DFT results

- ordered Mg0.25Cd0.75Se (1 0 0) (P-43m), terminated by a half-occupied layer of Cd over 2 Se: r2SCAN+rVV10 outer atoms move out from slab middle (Cd) -1.34 Å
- TaPtBaO6 (0001) (P312), terminated by a half-occupied layer of Ba over 3 O: DFT-r2SCAN outer atoms move out from slab middle (Ba) -0.47 Å
- Ti5O2 (C2/c), (100) surface, ending in Ti over O, Ti, Ti and Ti: DFT-r2SCAN outer atoms move out from slab middle (Ti) -0.23 Å
- Bi2SrB4O10 (0 1 -1) (P-1), terminated by O over O and Bi: DFT-r2SCAN outer atoms move out from slab middle (O) -0.08 Å
- InPt4Ce (1 1 0) (F-43m), terminated by a half-occupied layer of Pt over CePt2In: DFT-r2SCAN outer atoms move out from slab middle (Pt) -0.33 Å
- Ga2NiLa (1 3 1) (Cmmm), terminated by Ni over Ga: DFT-r2SCAN outer atoms move out from slab middle (Ni) -0.56 Å
- Hf5B6 (Cmmm), (021) surface, ending in half a plane of Hf over Hf, Hf and B: DFT-r2SCAN outer atoms move out from slab middle (Hf) -0.17 Å
- As2SeS2 (P21/c), (100) surface, ending in S over As: r2SCAN+rVV10 outer atoms move out from slab middle (S) 0.11 Å